With MS-PBEl, we obtain for TaMn2S6 [C2/m] (spins ferromagnetic) a theoretical band gap of 0.00 eV.
With optPBE-vdW, we obtain for ScSeCl [Pmmn] a theoretical smallest direct gap of 1.436 eV.
Calculations on RhBiSe [P213] (at 1.5 GPa) with DFT (r2SCAN) yield a volume of 21.0 Å³ per atom.
With DFT (LDA), we obtain for CsPbCl3 [#221] (lattice parameters set to CsPbBr3 values) an electron effective mass of 0.26 electron masses.
With PET-MAD-S 1.6+D3(BJ) (machine-learned potential), we obtain for TiPt2S2Se4 [Cm] a volume of 20.6 Å³ per atom.
With BEEF-vdW, we obtain for Y4PtAl3 [#25] a formation energy of -0.63 eV per atom.
Calculations on CrBrI2 [#38] with DFT (r2SCAN) (remark: not the ground state; doubtful: it includes the strain energy of another functional's geometry) yield an energy relative to the Ama2 structure of -1.74 meV/atom.
With v2-sregTM, we obtain for ordered Zr0.5Ti0.5Te2 [#10] (+2% uniaxial deformation along [001], cell otherwise fixed) a density of states within about 0.2 eV of the Fermi level of 0.340 states/eV per atom.
With DFT (PBEsol), we obtain for K2PdF3Cl [#38] a formation energy of -1.96 eV per atom.
Calculations on CdO [Fm-3m] with DFT (PBEsol) yield a density of states within about 0.2 eV of the Fermi level of 0.244 states/eV per atom, a mean Fermi velocity of 2.312 10⁵ m/s, a shear modulus (Hill average) of 48.24 GPa, a Young's modulus (Hill average) of 130.3 GPa, an elastic constant C11 of 214.1 GPa and an elastic constant C12 of 111.4 GPa.
Calculations on Cu2ZnSnS4 [#121] (ε_[110] = +0.75%, uniaxial) with MACE-MPA-0+D3(BJ) (machine-learned potential) yield an energy relative to the unstrained cell of 0.262 meV/atom and a uniaxial stress, positive in tension of 0.571 GPa.
With optB88-vdW, we obtain for CoPtNi2Si4 [#107] (remark: doubtful: it includes the strain energy of another functional's geometry) a formation energy of -0.20 eV per atom.
With hybrid DFT (HSE06), we obtain for LaRuAuGa2 [#129] a density of states within about 0.2 eV of the Fermi level of 0.584 states/eV per atom.
With rev-vdW-DF2, we obtain for YPd5Al4 [P4/mmm] (remark: doubtful: it includes the strain energy of another functional's geometry) a formation energy of -0.85 eV per atom.
With DFT (r2SCAN), we obtain for Cu2ZnGaTe4 [#5] a volume of 26.9 Å³ per atom.
Calculations on Ag2CdGeSe3Te [#8] with MACE-MPA-0+D3(BJ) (machine-learned potential) (remark: without LO-TO splitting) yield a highest zone-center phonon of 240 cm⁻¹.
With N12, we obtain for YIrAl [#189] (lattice parameters set to UIrAl values) a density of states within about 0.2 eV of the Fermi level of 0.776 states/eV per atom.
Calculations on Cr2Te2BrI [Pmm2] (spins ferromagnetic) with rev-vdW-DF2 yield a density of states within about 0.4 eV of the Fermi level of 0.308 states/eV per atom, a spin polarisation near the Fermi level of 72.18 % and a largest spin moment on one atom of 3.090 μB.
Calculations on Sn2SiPTe2 [P-4m2] (on the lattice of Ti2SiPTe2) with HSEsol yield a density of states within about 0.2 eV of the Fermi level of 0.385 states/eV per atom.
Calculations on TaNiSi3 [#10] with DFT (r2SCAN) yield a theoretical band gap of 0.00 eV.
Calculations on NaAlSiTe4 [#82] with SevenNet-l3i5 (machine-learned potential) yield a lowest optical phonon at the zone centre (negative if imaginary) of 31.12 cm⁻¹.
Calculations on YCr2Ga2 [#139] with PBEsol+DMFT yield a largest lasting moment of a d shell in the paramagnet of 3.915 μB and a largest instantaneous moment of a d shell of 4.084 μB.
With DFT (r2SCAN), we obtain for CrFe5Pd2 [#139] (remark: doubtful: the cells may be in different spin or electronic states, so their differences needn't come from the stated change) a formation energy of 0.12 eV per atom.
Calculations on Co3Pd8 [#12] with SevenNet-l3i5 (machine-learned potential) yield a bulk modulus of 177 GPa.
With hybrid DFT (HSE06), we obtain for BaGe7P12 [#148] (under biaxial strain of -1% in the (0001) plane) a theoretical smallest direct gap of 1.792 eV.
With MGGAC, we obtain for SnGeTe3 [#162] (under biaxial strain of -1% in the (0001) plane) a density of states within about 0.2 eV of the Fermi level of 0.321 states/eV per atom.
Calculations on Hf6SnBi2 [#189] (ordered P-62m structure with 42% unlike-atom pairs) with hybrid DFT (HSE06) (remark: doubtful: it includes the strain energy of another functional's geometry) yield a formation energy of -0.21 eV per atom.
Calculations on YZr2Co4Zn [#166] with MACE-MPA-0 (machine-learned potential) (remark: doubtful: it relaxed to a cell whose proportions differ from the given one's by over 8%) yield a formation energy of -0.19 eV per atom.
With LAK, we obtain for BaSrSc4O8 [P-31m] a volume of 17.1 Å³ per atom.
With PET-OMat-S (machine-learned potential), we obtain for Ag4CuAuTa2Te8 [#119] a bulk modulus of 21 GPa.
Calculations on MnFe3B4 [#25] with hybrid DFT (HSE06) yield a theoretical band gap of 0.00 eV.
Calculations on TiTa2W6 [#162] with SevenNet-0 (machine-learned potential) yield an elastic constant C44 of 38.50 GPa, a Poisson's ratio (Hill average) of 0.417, a longitudinal speed of sound in a polycrystal of 4.471 km/s, a transverse speed of sound in a polycrystal of 1.689 km/s and an elastic Debye temperature of 223.5 K.